Calculated properties

According to RPBE//rev-vdW-DF2, CHCO* dissociation to CHC* + O* on O/Ru(0001) with an initial coverage of 11.8 O atoms/nm² (1.02 nm² of surface per periodic cell) (remark: an adsorbed state may be short-lived) has an activation barrier from the adsorbed reactant of 2.88 eV.

At the RPBE//rev-vdW-DF2 level, the decomposition of SiCl2F* into SiClF* and Cl* over Ni/Si-terminated NiSi(010) (lattice constants ordered b < a < c) shows an activation barrier from the adsorbed reactant of 0.28 eV.

According to rev-vdW-DF2, the formation of Mo(CH3NCH2)(N(CH3)2)3* and H* from Mo(N(CH3)2)4* on the (110) surface of Mo with O preadsorbed at an areal density of 4.6 nm⁻² (1.75 nm² of surface per periodic cell) (remark: this method missed its lab check on clean surfaces' barriers) has an activation barrier from the adsorbed reactant of 0.45 eV, an energy of the transition state relative to the gas-phase reactant of -3.14 eV and an energy of the transition state less that on the clean surface, both relative to the gas of 0.48 eV.

According to optB88-vdW//rev-vdW-DF2, the reaction CH3CH2CH2CH3* → CH3CH2CH2CH2* + H* on Si-terminated ZrSi2(021) (axes c < a < b) (remark: the same calculation in rev-vdW-DF2 missed its lab check; the barrier may be too low, as DFT didn't follow the whole path) has an activation barrier from the adsorbed reactant of 1.35 eV and an energy of the transition state relative to the gas-phase reactant of 0.89 eV.